Calculated properties

At the DFT (r2SCAN) level, the Zr$_{\mathrm{Hf}}$-O$_{\mathrm{i}}$ complex in monoclinic hafnium oxide (charge -2, atom: O with 1 Zr at 2.08 Å, 2 Hf at 2.11 to 2.17 Å and 6 O at 2.34 to 2.70 Å, part of the defect) shows a ground-state q$_{Bader}$(O) of -1.27 e.
According to r²SCAN on r²SCAN+rVV10 geometries, a surface O atom (bonded to Si, and to Sn of the adsorbate; accepting an H bond from O; 0.1 Å above the adsorbate-free surface's top heavy atom) beside reacted Sn(NMe2)4 (turned into C8H26N4Sn (with H2 from the slab, on O)) on OH-terminated α-quartz SiO$_{2}$(0001) with 9.7 OH nm⁻² as geminal silanols (coverage 0.70 per nm²) (remark: other products may be lower) has a ground-state partial charge on O from Bader analysis of -1.48 e and a Q$_{Bader}$ of O (final state, incl. core-hole charge) of -0.86 e.
According to r²SCAN on r²SCAN+rVV10 geometries, a surface O atom (bonded to H and 2 Al, and to Ti of the adsorbate; donating an H bond to O; 1.4 Å below the adsorbate-free surface's top heavy atom) beside intact adsorbed TiF4 on amorphous Al2O3 with 7.2 OH per nm² (coverage 0.90 per nm²) (remark: one small patch, and a learned potential made the glass; the surface is metastable, as it has a lower form; partly dissociated, with a bond stretched by over 18%; a bond of the surface opens) has a ground-state partial charge on O from Bader analysis of -1.50 e and a Q$_{Bader}$ of O (final state, incl. core-hole charge) of -0.91 e.
At the r²SCAN on r²SCAN+rVV10 geometries level, a surface O atom (bonded to Ga, and to Mo of the adsorbate; level with the adsorbate-free surface's top heavy atom) beside the adsorbed product of the step O-H* + MoO2Cl2 → O-MoO2Cl* + HCl on OH-terminated amorphous InGaZnO$_{4}$ (6.9 OH nm⁻²) (coverage 0.86 per nm²) (remark: one small patch, and a learned potential made the glass; the surface is metastable, as it has a lower form; the product may have lower forms) shows a ground-state partial charge on O from Bader analysis of -1.10 e and a Q$_{Bader}$ of O (final state, incl. core-hole charge) of -0.69 e.